First-principles data

With SCAN, we obtain for a neutral Mg-on-Zn antisite defect (site 2 of 2) in Mg3CdZn2Se6 (space group P3m1) (36-atom supercell, referenced to the pure elements) (remark: doubtful: it includes the strain energy of another functional's geometry) a formation energy of -1.46 eV. Calculations on a neutral vacancy on the Ca sublattice in 6R-calcium digermanide (space group R-3m) (24-atom cell, Ca-rich growth conditions) with PET-OMat-S (machine-learned potential) yield a formation energy of 2.41 eV.